Calculated properties

1. MgAg<sub>6</sub>In in Amm2: r2SCAN meta-GGA average volume per atom 18 Å³ per atom
2. LaMg<sub>2</sub>Ru in Cmcm: r2SCAN meta-GGA average volume per atom 23 Å³ per atom
3. K2La2USe6 in C2/m: r²SCAN+rVV10 average volume per atom 34 Å³ per atom
4. Hf<sub>3</sub>Zr<sub>3</sub>GaBi<sub>2</sub> in P-62m: r2SCAN meta-GGA average volume per atom 22 Å³ per atom
5. NbPdPt in Imm2: r2SCAN meta-GGA average volume per atom 16 Å³ per atom
6. C<sub>14</sub>H<sub>12</sub>Cl<sub>2</sub>OS in P1: r²SCAN+rVV10 average volume per atom 11 Å³ per atom
7. Ti6CO3N2 in C2/m: r2SCAN meta-GGA average volume per atom 10 Å³ per atom
8. Mn<sub>2</sub>OF<sub>3</sub> in C2/m: r²SCAN+U average volume per atom 12 Å³ per atom